Calculated properties

compound & space group & system & theory & computed band gap [eV] \\
\hline
cubic TiRuFeGe & F-43m, no. 216 & (110)-oriented surface, slab thickness = 8.3 Å & r²SCAN & 0.0 \\